## Au2HgP2 (Cmcm, No. 63)
r2SCAN+rVV10 results
ρ: 10.57 g/cc
energy relative to competing phases: -72 meV per atom
E_coh per atom: 3.26 eV/atom
total DOS at the Fermi energy: 0.01 per eV per atom

## Pb2DyNbO6 (R3, No. 146)
r²SCAN results
ρ: 8.64 g/cc
energy relative to competing phases: 64 meV per atom

## Li2Hg2Al (I4mm, No. 107)
GGA-PBEsol results
ρ: 8.52 g/cc
total DOS at the Fermi energy: 0.30 per eV per atom

## YAl2SbSe6 (Pm)
r2SCAN+rVV10 results
ρ: 4.43 g/cc
energy relative to competing phases: 39 meV per atom
E_coh per atom: 4.16 eV/atom

## double perovskite Ba2MgMoO6
r²SCAN results
ρ: 6.14 g/cc
E_coh per atom: 5.74 eV/atom

## Ba2HgSbO6 (R-3)
r²SCAN results
ρ: 7.71 g/cc
energy relative to competing phases: 72 meV per atom
E_coh per atom: 4.30 eV/atom
total DOS at the Fermi energy: 0.32 per eV per atom

## Zr6PtCd (Pm-3, No. 200)
r²SCAN results
ρ: 8.41 g/cc
energy relative to competing phases: 34 meV per atom
E_coh per atom: 5.44 eV/atom
total DOS at the Fermi energy: 1.18 per eV per atom

## PtGa2Se4 (I4/m, No. 87)
r2SCAN+rVV10 results
ρ: 6.61 g/cc
energy relative to competing phases: 41 meV per atom
E_coh per atom: 3.86 eV/atom